compound	case	method	remark	result
Si0.5Ge0.5(100), with OH on each dimer's Si and H on its Ge, on alternate sides of the row	reaction Ge-H* + RuO4 → Ge-(RuO4·H)*, 1.22 nm² cell	optB88-vdW//r2SCAN+rVV10	r2SCAN+rVV10 missed its lab check on barriers; a lower, reacted state exists; an electron probably moves on adsorption; its electronic state is in doubt; one random arrangement of the alloy	activation barrier (from the adsorbed state) 0.11 eV
clean TiN(100) surface	reaction [CHO2]* + Mo(CO)6 → [CHO2]Mo(CO)5* + CO at a full inhibitor layer of HCOOH (bound by HCOOH → CHO2* + ½ H2; 5.6 per nm²), less one molecule per cell,, 1.78 nm² periodic slab model	r2SCAN+rVV10	not checked against measurements; from a constrained structure, not a true saddle; its electronic state is in doubt	activation barrier (from the adsorbed state) 1.60 eV
OH/H-terminated Si(100)-(2×1) (one of each per dimer, all OH on the same side of the dimer row)	reaction Ru(dmbd)(CO)3 → Ru(dmbd)(CO)2* + CO (Ru(dmbd)(CO)3 = tricarbonyl(2,3-dimethylbutadiene)ruthenium), 1.18 nm² periodic slab model	r2SCAN+rVV10	this method missed its lab check on barriers	activation barrier (from the adsorbed state) 1.72 eV; transition-state energy (relative to the separated reactants) 1.01 eV
amorphous MoO$_{3}$ with 4.1 OH/nm² (model of the native oxide on Mo)	reaction [C5H4N]H* + MoO2Cl2 → [C5H4N]MoO2Cl* + HCl at a full inhibitor layer of pyridine (bound by pyridine → C5H4N* + H*; 2.0 per nm²), 1.46 nm² periodic slab model	optB88-vdW//r2SCAN+rVV10	not checked against measurements; a structure isn't fully relaxed; from a constrained structure, not a true saddle; its electronic state is in doubt; one patch of a glass that a learned potential made	activation barrier (from the adsorbed state) 1.32 eV
amorphous HfO$_{2}$ with 6.7 OH/nm²	reaction O-H* + Hf(NEtMe)4 → O-Hf(NEtMe)3* + HNEtMe (Hf(NEtMe)4 = tetrakis(ethylmethylamido)hafnium) at a full inhibitor layer of ethanol (bound by EtOH + OH* → C2H5O* + H2O; 5.9 per nm²), less one molecule per cell,, 1.19 nm² periodic slab model	optB88-vdW//r2SCAN+rVV10	not checked against measurements; crowded by its periodic images; one patch of a glass that a learned potential made	activation barrier (from the adsorbed state) 2.43 eV
(0001)-oriented β-Si$_{3}$N$_{4}$ surface exposing 6.0 Si-H sites/nm² and 6.0 NH sites/nm²	reaction Si-H* + RuCp2 → Si-Ru(C5H5)* + CpH (RuCp2 = bis(cyclopentadienyl)ruthenium), 1.50 nm² periodic slab model	rev-vdW-DF2//r2SCAN+rVV10	r2SCAN+rVV10 missed its lab check on barriers; a lower path may exist	activation barrier (from the adsorbed state) 2.49 eV; transition-state energy (relative to the separated reactants) 1.94 eV
Cl-covered α-cristobalite SiO$_{2}$(101) (Cl coverage 4.9 nm⁻²)	reaction Cl* + HfCp(NMe2)3 → NMe2* + Hf(C5H5)Cl(NMe2)2 (HfCp(NMe2)3 = (cyclopentadienyl)tris(dimethylamido)hafnium), 1.63 nm² periodic slab model	HSE06-D3(BJ)//r2SCAN+rVV10	r2SCAN+rVV10 missed its lab check on barriers; a lower path may exist	activation barrier (from the adsorbed state) 0.94 eV; transition-state energy (relative to the separated reactants) 0.22 eV
bare Ru(0001)	reaction C8H20NSi* → CH2* + C7H18NSi* at a full inhibitor layer of (tert-butyl)(dimethylamino)dimethylsilane (bound by SiMe2(tBu)(NMe2) → SiC8H20N* + ½ H2; 1.9 per nm²), 1.57 nm² cell	RPBE//r2SCAN+rVV10	r2SCAN+rVV10 missed its lab check on layers' densities and losses; other bonds change too	activation barrier 0.68 eV